First-principles data

CaCu3Ir4O12 (calcium copper iridium oxide) (Im-3) by r2SCAN => partial DOS of Ca 3d states at EF per eV and Ca atom 0.012, partial DOS of Cu 3d states at EF per eV and Cu atom 0.27, partial DOS of Ir 5d states at EF per eV and Ir atom 0.72, partial DOS of O 2p states at EF per eV and O atom 0.23
CsLaTiS4 (cesium lanthanum titanium sulfide) (P21/m) by r2SCAN+rVV10 => energy above the convex hull 9 meV per atom, cohesive energy (E_coh) 5.12 eV per atom, density 3.61 g/cm^3
C6H2F4 (C2/c) by r2SCAN+rVV10 => avg. Bader vol. (C) 8.9 Å³, avg. Bader vol. (H) 6.0 Å³, avg. Bader vol. (F) 15.1 Å³
intermetallic LaY3Al4 (P4/mmm) by r2SCAN => volume per atom 24.5 Å³/atom
SrSnF4 (P4/mmm) by r2SCAN with spin–orbit coupling => spin-orbit-induced spin splitting in the valence band 0.00 meV, linear-in-k valence-band spin-splitting parameter 0.00 eV Å, spin splitting of the conduction band 0.00 meV, coefficient α of the linear-in-k spin splitting in the conduction band 0.00 eV Å
Na2TbPuTe4 (sodium terbium plutonium telluride) (P2/m) by HSE06 (remark: 4f levels left out) => calculated Eg (direct) 1.75 eV
intermetallic Mg4IrCu (I422) by r2SCAN => bulk modulus B0 73 GPa
Ba2PdPt3In4 (P-4m2) by r2SCAN => Re(ε) at 633 nm -9.2, absorptive part ε2 of the complex permittivity for 633 nm light 14
intermetallic Ba2AgZn3Sn4 (P-4m2), recoil-free γ-ray resonance absorption by tin-119 by r2SCAN => average isomer shift relative to CaSnO3 or SnO2 2.10 mm/s
intermetallic Sc4FeBi (C2/c) by r2SCAN (remark: metallic, and in good metals electrons carry most of the heat) => B/G 2.98, longitudinal wave velocity 3.96 km s⁻¹, shear wave velocity 1.91 km s⁻¹, mean acoustic wave velocity 2.14 km s⁻¹, Debye temperature θD 225 K, glass limit of κ_lat 0.54 W/mK
Y4Mo2Ga3C3 (yttrium molybdenum gallium carbide) (C2/c) by r2SCAN => partial DOS of Y 4d states at EF per eV and Y atom 0.46, partial DOS of Mo 4d states at EF per eV and Mo atom 0.87, partial DOS of Ga 4s states at EF per eV and Ga atom 0.029, partial DOS of Ga 4p states at EF per eV and Ga atom 0.28, partial DOS of C 2p states at EF per eV and C atom 0.18
intermetallic VNi6Pt (P-6m2) by r2SCAN => EFG tensor eigenvalue Vzz for V -1.27 ×10²¹ V/m², asymmetry parameter η of the V EFG tensor 0.00, V NQCC (absolute value) 1.59 MHz, highest V NQR frequency 0.341 MHz
intermetallic BaAg4Al4 (P42/nmc) by r2SCAN => intensity reflection coefficient at 450 nm 60 %, intensity reflection coefficient at 550 nm 61 %, intensity reflection coefficient at 633 nm 61 %, intensity reflection coefficient at 650 nm 61 %
Rb3KU2Se6 (rubidium potassium uranium selenide) (C2/m) by r2SCAN+rVV10 => highest spin moment in any atom-centred sphere 1.97 Bohr magnetons
C4H14N16O2 (P-1) by r2SCAN+rVV10 => H–N nearest-neighbor distance 1.01 Å, O–N nearest-neighbor distance 1.28 Å, C–N nearest-neighbor distance 1.32 Å, closest N–N contact distance 1.33 Å
LaFe12B6 (lanthanum iron boride) (R-3m) by r2SCAN => avg. Bader vol. (La) 19.5 Å³, avg. Bader vol. (Fe) 10.7 Å³, avg. Bader vol. (B) 9.3 Å³